First-principles data

Within DFT-PBEsol, the (11-20) trigonal In2Al2P3As surface (space group P3m1) (8.1 Å film) is found to have a computed min. direct gap of 1.774 eV.
Within N12-SX, a thin film exposing the (11-20) face of ScTlGeCl6 (about 10 Å thick (on the ordered crystal's own axes), with F for the outermost Cl) is found to have a computed min. direct gap of 4.244 eV.
Within TM, monoclinic WMoS3Se (space group P2/m) is found to have a computed min. direct gap of 1.422 eV.
A sheet of MoNCl3 (space group P-1) (2 layers) was studied in DFT-HSE06, where its computed min. direct gap equals 2.771 eV.
Within DFT-HSE06, the (11-20) rhombohedral CdHg3S2Te2 surface (space group R3m) (4.4 Å film) is found to have a computed min. direct gap of 2.145 eV.
The (010) surface of Ba2SiO2S2 (space group P21/m) (12.1 Å film) was studied in DFT-HSE06, where its computed min. direct gap equals 4.418 eV.
Within HSE06+D3, an isolated sheet of triclinic InSe3 (space group P1) (1 layer) is found to have a computed min. direct gap of 1.933 eV.
Within vdW-DF-C09, the (10-11) trigonal Hf2CN4 surface (space group P-3m1) (14.2 Å film) is found to have a computed min. direct gap of 2.755 eV.
Within DFT-HSE06, the (010) surface of Cd2SeTe (space group Cm) (4.5 Å film) is found to have a computed min. direct gap of 2.987 eV.
monoclinic BaTiS4 (space group C2/c) was studied in HISS, where its computed min. direct gap equals 2.845 eV.
the (11-20) hexagonal NaBeSb surface (space group P6_3/mmc) (4.1 Å film) was studied in DFT-HSE06, where its computed min. direct gap equals 2.244 eV.
The (010) surface of InGa4NAs4 (space group Cm) (3.9 Å film) was studied in DFT-r2SCAN, where its computed min. direct gap equals 2.216 eV.